Computed values

- AlGa3N4 (space group P3m1, no. 156), -2.25% uniaxial deformation along [0001], cell otherwise fixed: DFT (PBE) total energy per atom referenced to zero strain 6.833 meV/atom, stress along the uniaxial loading direction (positive for tension) -8.361 GPa
- PtPdNi2 (space group C2/m), +2% uniaxial strain along [100], other dimensions held: EAM (force field) total energy per atom referenced to zero strain 4.659 meV/atom, stress along the uniaxial loading direction (positive for tension) 5.649 GPa
- NbTaLi2O6 (space group R3, no. 146), -4.5% strain applied along the [11-20] axis: MACE-MPA-0 (machine-learned potential) total energy per atom referenced to zero strain 12.72 meV/atom, stress along the uniaxial loading direction (positive for tension) -8.293 GPa
- Mo4SSe3Te4 (space group P3m1, no. 156), (0001) plane strained biaxially by -0.8%: DFT-LDA total energy per atom referenced to zero strain 1.809 meV/atom, mean in-plane stress σ∥ (positive = tensile) -1.687 GPa
- La2TaSbO8 (space group Cm), +1% biaxial strain in the (010) plane: PET-OMAD-S+D3(BJ) (machine-learned potential) total energy per atom referenced to zero strain 1.683 meV/atom, mean in-plane stress σ∥ (positive = tensile) 1.841 GPa
- SnMgS2, 2D sheet, uniaxially strained by +2% along a shortest lattice vector: DFT (PBE) total energy per atom referenced to zero strain 1.332 meV/atom, uniaxial membrane stress (negative in compression) 0.656 N/m
- AlGa3As4 (space group P3m1, no. 156), +1.2% strain applied along the [0001] axis: DFT (PBEsol) total energy per atom referenced to zero strain 1.392 meV/atom, stress along the uniaxial loading direction (positive for tension) 1.635 GPa
- Ga4CdMgO8 (space group F-43m, no. 216), (001) plane strained biaxially by -1%: DFT-LDA total energy per atom referenced to zero strain 1.204 meV/atom, mean in-plane stress σ∥ (positive = tensile) -1.786 GPa
- AlIn2ScO6 (space group R3, no. 146), +1% strain applied along the [1-100] axis: SevenNet-l3i5+D3(BJ) (machine-learned potential) total energy per atom referenced to zero strain 0.758 meV/atom, stress along the uniaxial loading direction (positive for tension) 2.147 GPa
- Ni2BaAsSb (space group I4mm, no. 107), +4.5% uniaxial deformation along [001], cell otherwise fixed: MACE-MPA-0 (machine-learned potential) total energy per atom referenced to zero strain 8.960 meV/atom, stress along the uniaxial loading direction (positive for tension) 2.627 GPa
- cubic perovskite NbKO3, (110) plane strained biaxially by -2.25%: DFT (PBE) total energy per atom referenced to zero strain 16.43 meV/atom, mean in-plane stress σ∥ (positive = tensile) -8.818 GPa
- InCuAg2 (space group P3m1, no. 156), (0001) plane strained biaxially by +0.75%: PET-MAD-S 1.6 (machine-learned potential) total energy per atom referenced to zero strain 0.578 meV/atom, mean in-plane stress σ∥ (positive = tensile) 0.669 GPa